Crystal  Space group  System  Method  Remark  Result
F on O's site in amorphous In-Ga-Zn oxide (In:Ga:Zn = 2:3:1)  -  at an O site originally bonded to Ga at 1.95 Å, Ga at 2.12 Å, In at 2.13 Å, In at 2.30 Å, Fermi level at the conduction band minimum, against ½F2 and ½O2  HSE  a learned potential made the glass; not checked against measurements; one site in one model  E_form, charge state +1 -0.66 eV; E_form, charge state -1 0.20 eV
MoI adsorbed on Mo/N-terminated β-Mo2N(001)  -  -  RPBE//rev-vdW-DF2  the same calculation in rev-vdW-DF2 missed its lab check  formation energy E_f with respect to solid molybdenum and gaseous HI and H2 0.14 eV
adsorbed Ta(CH2) on Al-terminated Al3Ta(110)  -  -  RPBE//rev-vdW-DF2  the same calculation in rev-vdW-DF2 missed its lab check  formation energy E_f with respect to solid tantalum and gaseous CH4 and H2 2.53 eV
CCCCC adsorbed on Ni-terminated δ-Ni2Si(100) (axes b < a < c)  -  -  optB88-vdW//rev-vdW-DF2  the same calculation in rev-vdW-DF2 missed its lab check  ΔEf [CH4(g)/H2(g) reference] 9.70 eV
BO adsorbed on the Mo(111) surface  -  -  optB88-vdW//rev-vdW-DF2  the same calculation in rev-vdW-DF2 missed its lab check  formation energy referenced to gas-phase BH3, H2O and H2 -2.79 eV
CoSi2 (cobalt disilicide)  Fm-3m  neutral silicon vacancy, rich conditions defined by equilibrium with the elemental solids or by vacancy formation energies falling to zero, other intermetallic or compound phases disregarded  PBEsol on r²SCAN geometries  not checked against measurements  Co-rich formation energy 1.71 eV; Si-rich formation energy 2.58 eV
N_ad on the Al/Rh-terminated (110) facet of RhAl  -  -  rev-vdW-DF2  this method missed its lab check  ΔEf [NH3(g)/H2(g) reference] 0.89 eV
Ru(cyclo[CCHCHCHCHCH])(chd) adsorbed on Ru(0001) precovered with 7.5 CO per nm²  -  1.59 nm² cell, chd: 1,3-cyclohexadiene  rev-vdW-DF2  this method missed its lab check on clean surfaces  formation energy E_f with respect to solid ruthenium and gaseous CH4 and H2 10.70 eV; change in adsorption energy relative to the clean surface (positive = weaker binding) 0.55 eV
SiSiSi adsorbed on the Ir(211) surface  -  -  r²SCAN+rVV10//rev-vdW-DF2  the same calculation in rev-vdW-DF2 missed its lab check; an adsorbate's atoms are at most weakly bonded to each other  ΔEf [SiH4(g)/H2(g) reference] -7.00 eV
atomic H adsorbed on Al/Sc-terminated Al3Sc(111) precovered with 13.8 Al per nm²  -  in-plane cell area 1.16 nm²  RPBE//rev-vdW-DF2  the same calculation in rev-vdW-DF2 missed its lab check on clean surfaces  formation energy relative to H2(g) 0.18 eV; change in adsorption energy relative to the clean surface (positive = weaker binding) 0.48 eV
SiH2CH3 adsorbed on Si-terminated TiSi(210) (axes b < c < a)  -  -  RPBE//rev-vdW-DF2  the same calculation in rev-vdW-DF2 missed its lab check  formation energy referenced to gas-phase CH4, SiH4 and H2 -0.09 eV
CH2CCHC adsorbed on the ScSi (010) face terminated by scandium and silicon (c axis shortest, b axis longest)  -  -  r²SCAN+rVV10//rev-vdW-DF2  the same calculation in rev-vdW-DF2 missed its lab check  ΔEf [CH4(g)/H2(g) reference] 5.48 eV
CH3N(CH3)CH2CN(CH3)CH3 adsorbed on the Al/Ni-terminated NiAl(110) surface  -  -  rev-vdW-DF2  this method missed its lab check  formation energy referenced to gas-phase CH4, NH3 and H2 5.39 eV
an O vacancy near the interface of Hf0.5Zr0.5O2/SiO2 on Si(001)  -  0.8 Å into the amorphous SiO2 from interface 3, the second interface of SiO2 with Hf0.5Zr0.5O2, at a site bonded to 1 Hf + 1 Si + 1 Zr, Fermi level at the VBM of Si, against O2 molecules  HSE  one site in one model; the defect moves or rebonds away from this site; not converged with the cell's size; not checked against measurements  E_form(q = 0) 5.20 eV
adsorbed CH3NC(CH2)NCH3 on Si-terminated NiSi2(111)  -  -  optB88-vdW//rev-vdW-DF2  the same calculation in rev-vdW-DF2 missed its lab check  formation energy referenced to gas-phase CH4, NH3 and H2 3.38 eV
fluorine interstitial defect in a-In-Zn-O, In/Zn = 1/3  -  site of a twofold-coordinated fluoride anion at charge -1, F–Zn distances of 1.96 and 2.05 Å, Fermi energy at the conduction band edge, with respect to ½F2  r²SCAN  a learned potential made the glass; not checked against measurements; one site in one model  E_form, charge state -1 -2.63 eV
CH3O adsorbed on the Ni/Si-terminated NiSi(111) surface  -  -  rev-vdW-DF2  this method missed its lab check  formation energy referenced to gas-phase CH4, H2O and H2 -0.37 eV
V_O near the interface of m-HfO2 (001) over amorphous SiO2  -  5.9 Å into the monoclinic HfO2 from interface 2, at a site bonded to 3 Hf, Fermi level at the VBM of monoclinic HfO2, against O2 molecules  r²SCAN  one site in one model; not checked against measurements  E_form(q = +2) 0.29 eV; E_form(q = +1) 3.30 eV; E_form(q = 0) 6.76 eV; E_form(q = -1) 11.31 eV; E_form(q = -2) 16.05 eV
chlorine interstitial defect in a-Ga-Zn-O, Ga/Zn = 1/2  -  for EF at the CB minimum and ½Cl2 as the reservoir, at the position where Cl settles at charge -1 as chloride, with bond distances to Zn of 2.41, 2.42 and 2.47 Å  DD-PBE0  a learned potential made the glass; not checked against measurements; one site in one model  E_form, charge state -1 -2.34 eV
oxygen interstitial defect in a-In-Ga-O, In/Ga = 3/1  -  mean over 3 sites with 3 In around the defect's anion, Fermi level at the conduction band minimum, against ½O2  HSE  a learned potential made the glass; not checked against measurements, and a related check on crystals missed  E_form, charge state -2 -0.31 eV
CH3NHCCH2 adsorbed on the Co/Si-terminated CoSi(100) surface  -  -  optB88-vdW//rev-vdW-DF2  the same calculation in rev-vdW-DF2 missed its lab check  formation energy referenced to gas-phase CH4, NH3 and H2 2.46 eV
BCl2 adsorbed on the Rh(211) surface  -  -  optB88-vdW//rev-vdW-DF2  the same calculation in rev-vdW-DF2 missed its lab check; some starts fell apart, so it may be short-lived  formation energy referenced to gas-phase HCl, BH3 and H2 -3.44 eV
holes self-trapped as a peroxide in the +2 charge state in amorphous indium gallium oxide (In:Ga atomic ratio 1:2)  -  on atoms within a few Å of an O site at the top of the valence band, originally bonded to Ga at 1.81 Å, Ga at 1.86 Å, Fermi level at the conduction band minimum, against the perfect film  r²SCAN  a learned potential made the glass; not checked against measurements, and a related check on crystals missed; one site in one model  E_form, charge state +2 3.37 eV
interstitial Cl in amorphous In-Ga-Zn oxide (In:Ga:Zn = 2:1:2)  -  at a site where it rests at charge -1 as a chloride ion, with Cl bonded to Zn at 2.42 Å, In at 2.62 Å, In at 2.72 Å, Zn at 2.84 Å, Fermi level at the conduction band minimum, against ½Cl2  DD-PBE0  a learned potential made the glass; not checked against measurements; one site in one model  E_form, charge state -1 -1.28 eV